{"compound": "dried amorphous SiO2, with strained, exposed Si and 1.4 free OH per nm²", "system": "O atom (bonded to C, and to Si of the surface) of intact adsorbed butanal, coverage 0.69 per nm²", "method": "r²SCAN ΔSCF on r²SCAN+rVV10 geometries", "remark": "its lab check passed, but had no case like this; one small patch, and a learned potential made the glass; the surface is metastable, as it has a lower form; at best metastable, as a reacted form is lower", "initial-state term of ΔEB(O 1s) relative to the substrate line [eV]": 2.65}
{"compound": "wurtzite ZnO", "space_group": "P63mc", "system": "Mo on Zn's site, charge +4, atom: O with 1 Mo at 1.81 Å and 2 Zn at 2.17 Å, 1.8 Å from the defect", "method": "r²SCAN ΔSCF", "remark": "such values missed their lab check", "O 1s BE shift due to initial-state effects, relative to the perfect lattice [eV]": 3.36}
{"compound": "HfSiO4 layer on the (001) surface of silicon", "system": "O atom (bonded to 2 Si at 1.64 to 1.65 Å with an angle of 141°; 4.1 Å from the defect's centre; 0.1 Å into the Si from the interface) at a Si dangling bond (backed by three Si) (charge 0; spin moment 1 μB; 0.7 Å into the Si from the interface) in a stack", "method": "PBEsol ΔSCF on HSE06 geometries", "remark": "atoms' shifts narrowly missed their lab check; one small model of the interface; includes this model's interface dipole", "O 1s core-level shift in the initial-state approximation, relative to the average for atoms inside the amorphous HfSiO4 in the absence of the defect [eV]": 0.19, "ΔBE(O 1s), final-state component, w.r.t. avg. BE inside defect-free a-HfSiO4 [eV]": -0.58}
{"compound": "hexagonal La2O3(0001) hydroxylated to 10.0 OH groups/nm²", "system": "surface O atom (bonded to 2 La, and to Hf of the adsorbate; 0.3 Å below the adsorbate-free surface's top heavy atom) beside the adsorbed product of the step O-H* + Hf(NMe2)4 → O-Hf(NMe2)3* + HNMe2, 0.83 nm⁻² coverage", "method": "r²SCAN ΔSCF on r²SCAN+rVV10 geometries", "remark": "its lab check passed, but had no case like this; one of several forms of this termination; the surface is metastable, as it has a lower form; the substrate's O line converged slowly; the product may have lower forms", "initial-state term of ΔEB(O 1s) relative to the substrate line [eV]": -0.03}